DFT results

ZnInGaO4 (indium gallium zinc oxide) [R3m, No. 160], F(i), ordered model, charge -1, no free-carrier scattering, 1e20 defects/cm³, averaged over directions by r2SCAN + T-matrix and Boltzmann transport (remark: this method missed its lab check on dopants that give free carriers; the defect's scattering is probably a little low; the real, disordered material conducts heat much less well) => lattice thermal conductivity at 300 K with defect scattering from force-constant changes only (defect mass neglected) 21.7 W/m·K
c-silicon, V(Si)-Ge(Si) associate, charge +2 by DFT-r2SCAN (remark: such values missed their lab check; one k-point can split like atoms by about 0.3 eV; the frozen core may make Si's shifts 10 to 20% too large) => silicon 2p initial-state chemical shift in binding energy, referenced to the perfect lattice and averaged over the 3 atoms in the lower-valued of 2 distinct sets lying 3.0 Å from the centre of the defect 0.59 eV, average initial-state Si 2p core-level shift (CLS, binding-energy scale) from pristine bulk for 2 atoms in the shell 3.0 Å from the defect center, higher in value of the shell's 2 environments 1.02 eV, initial-state chemical shift of the silicon 2p binding energy for one atom 3.1 Å from the centre of the defect, referenced to the perfect lattice 1.29 eV, silicon 2p initial-state chemical shift in binding energy, referenced to the perfect lattice and averaged over the 4 atoms in the lower-valued of 2 distinct sets lying 4.0 Å from the centre of the defect 0.54 eV, average initial-state Si 2p core-level shift (CLS, binding-energy scale) from pristine bulk for 2 atoms in the shell 4.0 Å from the defect center, higher in value of the shell's 2 environments 0.60 eV, initial-state chemical shift of the Si 2p binding energy with respect to the defect-free host, averaged over 3 atoms located 4.8 Å from the center of the defect 0.57 eV
β-phase Si3N4(10-10) with mixed surface termination, 4.5 NH2 plus 4.5 NH per nm², etch step (*N)2SiF2 + HF(g) + NH3(g) → (*N)SiF3 + *NH + NH3(g) (HF breaking the Si-N back bond, with NH3 as the proton's relay; once the site has reacted with 1 HF), 1.32 nm² cell by ωB97M-V//r2SCAN+rVV10 (remark: not checked against measurements; other bonds change too) => overall reaction energy at the most favorable site found, separated reactants to separated products -1.14 eV
a-SiO2 slab with 4.1 surface OH per nm², reaction [CHO2]* + Ru(EtCp)2 → EtCp* + [CHO2]Ru(EtCp) (Ru(EtCp)2 = bis(ethylcyclopentadienyl)ruthenium) at a full inhibitor layer of HCOOH (bound by HCOOH + OH* → CHO2* + H2O; 4.1 per nm²), less one molecule per cell,, 1.45 nm² cell by rev-vdW-DF2//r2SCAN+rVV10 (remark: not checked against measurements; from a constrained structure, not a true saddle; one patch of a glass that a learned potential made; the constraint may raise the top; the slab has a lower form) => transition-state energy referenced to the reactants at infinite separation 2.67 eV, energy barrier with respect to the adsorbed state 3.42 eV
the aqueous equilibrium [Fe(C5H7O2)(H2O)4]²⁺ ⇌ [Fe(C5H7O2)(OH)(H2O)3]⁺ + H⁺, ligand, in any protonation state: acetylacetonate by r2SCAN-D4/SMD//B3LYP-D4 with 12 explicit outer waters (remark: the same calculation in ωB97M-V/SMD missed its lab check; the method's mean absolute error on like measurements is 2.6 log units) => ionisation constant pKa at 25 °C 3.3
a 4-atom Ru cluster on bare α-Al2O3(0001), unreacted with the surface by r2SCAN+rVV10 (remark: this method missed its lab check; the flat form isn't level) => energy of the heaped or upright form less the flat-lying form 0.62 eV
free-standing HfO2 slab (parent phase: polar orthorhombic Pca21, orientation: (011), cation layers: 6), polar axis c, bare by LDA on r2SCAN+rVV10 geometries (remark: not checked against measurements; it may have no barrier to the lower form; only metastable) => ΔE_vac (P+ surface minus P− surface) -1.17 eV
transfer of the cyclic CH2CHCHCHCHCH ligand from adsorbed Ru(cyclo[CH2CHCHCHCHCH])(CO)3 to the Ru(10-11) surface, giving Ru(CO)3* and cyclo[CH2CHCHCHCHCH]* by optB88-vdW//rev-vdW-DF2 (remark: the same calculation in rev-vdW-DF2 missed its lab check; the barrier may be too low, as DFT didn't follow the whole path) => ETS − EIS, with the adsorbed reactant as initial state 0.09 eV
RuSi [Pm-3m], interstitial Si by PBEsol + transition-state theory with r2SCAN vibrations (remark: the same calculation in r2SCAN missed its lab check on diffusion in compounds; a lower path may exist) => log10(D_defect / cm² s⁻¹) at 300 °C -3.6
gas-phase dissociation MoO2Cl2(SMe2)⁺ (rearranged) → MoO2Cl(SMe2)⁺ + Cl by ωB97M-V//ωB97X-D3(BJ) (remark: not checked against measurements) => reaction energy for dissociation at 0 K 2.34 eV
cubic Y2O3 [Ia-3], Sb on Y's site, charge 0, on the Y site with 6 O at 2.28 Å, atom: O with 1 Sb at 2.14 Å and 3 Y at 2.32 to 2.42 Å, 2.1 Å from the defect by PBEsol ΔSCF on r2SCAN geometries (remark: such values missed their lab check) => O 1s BE shift vs. pristine crystal 0.32 eV
bare Mo(110), reaction ZnEt2 → ZnEt* + Et* (dissociative adsorption), 1.12 nm² cell by rev-vdW-DF2//r2SCAN+rVV10 (remark: r2SCAN+rVV10 missed its lab check on barriers; the saddle may be that of another motion) => activation energy with respect to the adsorbed reactant 0.01 eV, apparent barrier referenced to separated reactants -1.66 eV, activation energy for the back reaction 0.79 eV, overall energy barrier (largest rise from any state to a later one) 0.01 eV
reaction of surface-bound MoCl4 with one hydrogen adatom that leaves MoCl3 and HCl adsorbed on the Mo/N-terminated (001) face of beta-phase Mo2N by optB88-vdW//rev-vdW-DF2 (remark: the same calculation in rev-vdW-DF2 missed its lab check; only an estimate, as no saddle converged) => transition-state energy relative to the separately adsorbed reactants 2.75 eV
zinc-blende GeSi [F-43m], Cd on Si's site by r2SCAN with HSE06 band edges (remark: a charge may not be stable) => zero-phonon line energy E_ZPL for capture of a hole by the defect with charge -2 0.81 eV
one C atom replacing one Si atom 1.5 Å under the Si-terminated (111) face of CoSi2 by BEEF-vdW on rescaled rev-vdW-DF2 geometries (remark: the same calculation in rev-vdW-DF2 missed its lab check on pure metals; the thin clean slab is slightly more stable with its upper planes slid; a whole plane shifted sideways, so it may depend on the slab's size) => substitution energy of C for Si (C referenced to gas-phase CH4 minus 2 H2, Si to solid Si) 4.09 eV
scandium-doped Hf0.5Zr0.5O2, antipolar orthorhombic phase (Pbca), 6.25% of cation sites doped, 1.56% of oxygen sites vacant as compensation, clamped to the polar phase's (111) plane at -3% biaxial strain, in its own lowest orientation, one quasi-random Hf15Zr15Sc2O63 cell by HSE06 on r2SCAN+rVV10 geometries (remark: not checked against measurements) => relative energy (polar Pca2_1 film = 0) -14.2 meV per formula unit